Calculated properties

With transition-state theory on r²SCAN+rVV10, we obtain for the etch step (*Si)2(*SiH)Si(OH) + H2O(g) + H2O(g) → (*Si)2Si(OH)2 + *SiH2 + H2O(g) (H2O breaking the Si-Si dimer bond, with a second H2O as the proton's relay) on OH/H-terminated Si(100)-(2×1), one OH and one H per dimer, with the OH groups all on one side of the row (1.18 nm² cell) (remark: this method missed its lab check on barriers; a higher saddle may lie on the way) a log10 k (k in s⁻¹) at 25 °C, starting from the adsorbed state of -14.5, a log10 k (k in s⁻¹) at 250 °C, starting from the adsorbed state of -3.2 and a log10 k (k in s⁻¹) at 600 °C, starting from the adsorbed state of 2.7. Calculations on the reaction N-Hf(NMe2)3* + NH3 → N-Hf(NH2)(NMe2)2* + HNMe2 (co-reactant's ligand exchange; following N-H* + Hf(NMe2)4 → N-Hf(NMe2)3* + HNMe2; the grafted Hf is bonded to one NH and one NH2 of the surface) on β-Si3N4(0001) terminated with 6.0 NH2 and 6.0 NH groups per nm² (1.50 nm² cell) with transition-state theory on rev-vdW-DF2//r²SCAN+rVV10 (remark: r2SCAN+rVV10 missed its lab check on barriers) yield a log10 k (s⁻¹) for barrier crossing from the adsorbed state, 300 °C of 6.3 and a log10 k (s⁻¹) for barrier crossing from the adsorbed state, 400 °C of 7.3. Calculations on the reaction O-Hf(OEt)3* → O-HfH(OEt)2* + MeCH=O (β-hydride elimination; following O-H* + Hf(OEt)4 → O-Hf(OEt)3* + EtOH; the grafted Hf is bonded to one O and one OH of the surface) on hydroxylated (101) surface of α-cristobalite SiO2, 4.9 OH nm⁻², all single silanols (1.63 nm² cell) with transition-state theory on ωB97M-V//r²SCAN+rVV10 (remark: not checked against measurements; the products lie above the transition state; the saddle may be that of another motion) yield a log k (base 10, s⁻¹), 100 °C of -12.5, a log k (base 10, s⁻¹), 200 °C of -7.2, a log k (base 10, s⁻¹), 300 °C of -3.7 and a log k (base 10, s⁻¹), 400 °C of -1.3. With transition-state theory on ωB97M-V//r²SCAN+rVV10 with a CCSD(T) cluster correction, we obtain for the reaction SiHCl3(g) + H* → SiHCl2* + HCl(g) (exchange with a surface group; the two bonds swap partners) at a surface Ge atom next to Si on hydrogen-passivated silicon (001) surface with 2×1 periodicity (2.36 nm² cell) (remark: not checked against measurements) a log10 k (s⁻¹) for barrier crossing from the adsorbed state, 800 °C of 3.6. With transition-state theory on rev-vdW-DF2//r²SCAN+rVV10, we obtain for the reaction BH2* → BH* + H* (decomposition of an adsorbed fragment; the group's H moves to a surface Si atom that is two bonds from its site) at two neighbouring top atoms (Si-BH2 and bare Si) on 4H-SiC (0001) surface with the remaining sites H-covered (0.98 nm² cell) (remark: r2SCAN+rVV10 missed its lab check on barriers) a log k (base 10, s⁻¹), 1100 °C of 10.2, a log k (base 10, s⁻¹), 1350 °C of 10.6 and a log k (base 10, s⁻¹), 1600 °C of 10.8. With transition-state theory on HSE06-D3(BJ)//r²SCAN+rVV10 with a CCSD(T) cluster correction, we obtain for the reaction Cl* + H* → HCl(g) (recombinative desorption) at two bonded surface atoms (Ge-Cl and Sn-H) on otherwise H-terminated Ge(110) (1.36 nm² cell) (remark: r2SCAN+rVV10 missed its lab check on barriers) a log k (base 10, s⁻¹), 300 °C of -3.8, a log k (base 10, s⁻¹), 400 °C of -1.3 and a log k (base 10, s⁻¹), 500 °C of 0.6. With transition-state theory on r²SCAN+rVV10, we obtain for the reaction SiH2Cl2(g) → SiHCl2* + H* (dissociative adsorption; SiHCl2 goes to the Ge atom and H to the Si atom) at the two atoms of one dimer (bare Si and bare Ge) on adsorbate-free Si0.75Ge0.25(001)-(2×1) with its in-plane lattice constrained to that of Si (−1.0%) (2.36 nm² cell) (remark: this method missed its lab check on barriers; one random arrangement of the alloy) a log10 k (s⁻¹) for barrier crossing from the adsorbed state, 800 °C of 10.2 and a log10 k (s⁻¹) for barrier crossing from the adsorbed state, 1000 °C of 10.5. With transition-state theory on rev-vdW-DF2//r²SCAN+rVV10, we obtain for the reaction O-H* + TiCl4 → O-TiCl3* + HCl (first ligand exchange) on hydroxylated (-111) surface of monoclinic HfO2, bearing 2.3 terminal and 2.3 bridging OH groups per square nanometre (1.31 nm² cell) (remark: r2SCAN+rVV10 missed its lab check on barriers; a lower path may exist) a log10 k (s⁻¹) for barrier crossing from the adsorbed state, 100 °C of 7.5, a log10 k (s⁻¹) for barrier crossing from the adsorbed state, 200 °C of 8.4, a log10 k (s⁻¹) for barrier crossing from the adsorbed state, 300 °C of 9.0 and a log10 k (s⁻¹) for barrier crossing from the adsorbed state, 400 °C of 9.4.